Q: What does the bands' velocities (r2SCAN, with PBEsol's spin-orbit correction) give for ScTe in P63/mmc?
A: The plasma energy in r2SCAN is 2.22 eV.

Q: What does the bands' velocities (r2SCAN, with PBEsol's spin-orbit correction) give for ThY3As4 in Cmmm?
A: The plasma energy in r2SCAN is 3.72 eV.

Task: estimate the DFT (r2SCAN) result for La7Se8 in Fm-3m.
Answer: plasma energy in r2SCAN 3.27 eV, resistivity at 300 K of a square wire 8 nm wide in r2SCAN 55.2 μΩ cm, phonon-limited resistivity at 77 K by Ziman's formula 8.06 μΩ cm, Drude lifetime of the electrons at 300 K in r2SCAN 11.1 fs, rise of the phonon-limited resistivity with temperature at 300 K in r2SCAN 0.347 % per K and ratio of the highest to the lowest resistivity by direction in r2SCAN 1.00

Task: estimate the DFT (r2SCAN) result for tau4-Al3FeSi2 in Pbcn.
Answer: plasma energy in r2SCAN 2.73 eV, resistivity at 300 K of a square wire 8 nm wide in r2SCAN 53.8 μΩ cm, phonon-limited resistivity at 77 K by Ziman's formula in r2SCAN 7.20 μΩ cm, Drude lifetime of the electrons at 300 K in r2SCAN 8.8 fs, rise of the phonon-limited resistivity with temperature at 300 K in r2SCAN 0.403 % per K and ratio of the highest to the lowest resistivity by direction in r2SCAN 2.89

Q: What does DFT (r2SCAN) give for CaSr2Si2N2 in P21/m?
A: The plasma energy in r2SCAN is 2.32 eV, the resistivity at 300 K of a square wire 8 nm wide in r2SCAN is 16.7 μΩ cm, the phonon-limited resistivity at 77 K by Ziman's formula in r2SCAN is 3.67 μΩ cm, the Drude lifetime of the electrons at 300 K in r2SCAN is 28.0 fs, the rise of the phonon-limited resistivity with temperature at 300 K in r2SCAN is 0.414 % per K and the ratio of the highest to the lowest resistivity by direction is 85.82.

Q: What does the bands' velocities (r2SCAN, with PBEsol's spin-orbit correction) give for Cu2Th3Ge4 in C2/m?
A: The plasma energy in r2SCAN is 1.74 eV.

Q: What does DFT (r2SCAN) give for Sc3IrAl3Ge2 in P-62m?
A: The plasma energy in r2SCAN is 2.80 eV, the resistivity at 300 K of a square wire 8 nm wide in r2SCAN is 53.0 μΩ cm, the phonon-limited resistivity at 77 K by Ziman's formula in r2SCAN is 5.14 μΩ cm, the Drude lifetime of the electrons at 300 K in r2SCAN is 14.9 fs, the rise of the phonon-limited resistivity with temperature at 300 K is 0.380 % per K and the ratio of the highest to the lowest resistivity by direction in r2SCAN is 1.15.

Q: What does the bands' velocities (r2SCAN, with PBEsol's spin-orbit correction) give for In3Ir2Li3 in R3m?
A: The plasma energy in r2SCAN is 4.78 eV.

Task: estimate the DFT (r2SCAN) result for Zr4CN3 in R-3m.
Answer: plasma energy in r2SCAN 6.98 eV, resistivity at 300 K of a square wire 8 nm wide in r2SCAN 26.2 μΩ cm, phonon-limited resistivity at 77 K by Ziman's formula in r2SCAN 1.47 μΩ cm, Drude lifetime of the electrons at 300 K 5.93 fs, rise of the phonon-limited resistivity with temperature at 300 K in r2SCAN 0.437 % per K and ratio of the highest to the lowest resistivity by direction in r2SCAN 1.29

Q: What does DFT (r2SCAN) give for Al2Hf5C3 in R-3m?
A: The plasma energy in r2SCAN is 3.86 eV, the resistivity at 300 K of a square wire 8 nm wide in r2SCAN is 24.3 μΩ cm, the phonon-limited resistivity at 77 K by Ziman's formula is 2.64 μΩ cm, the Drude lifetime of the electrons at 300 K in r2SCAN is 17.0 fs, the rise of the phonon-limited resistivity with temperature at 300 K in r2SCAN is 0.392 % per K and the ratio of the highest to the lowest resistivity by direction in r2SCAN is 5.84.

Task: estimate the DFT (r2SCAN) result for Al3Ni2Sc5 in Cmcm.
Answer: plasma energy in r2SCAN 2.17 eV, resistivity at 300 K of a square wire 8 nm wide in r2SCAN 96.5 μΩ cm, phonon-limited resistivity at 77 K by Ziman's formula in r2SCAN 12.73 μΩ cm, Drude lifetime of the electrons at 300 K 12.58 fs, rise of the phonon-limited resistivity with temperature at 300 K in r2SCAN 0.367 % per K and ratio of the highest to the lowest resistivity by direction in r2SCAN 1.42

Q: What does DFT (r2SCAN) give for AlPd6Li in P4/mmm?
A: The plasma energy in r2SCAN is 5.46 eV, the resistivity at 300 K of a square wire 8 nm wide in r2SCAN is 24.9 μΩ cm, the phonon-limited resistivity at 77 K by Ziman's formula in r2SCAN is 3.21 μΩ cm, the Drude lifetime of the electrons at 300 K in r2SCAN is 10.1 fs, the rise of the phonon-limited resistivity with temperature at 300 K is 0.349 % per K and the ratio of the highest to the lowest resistivity by direction in r2SCAN is 1.13.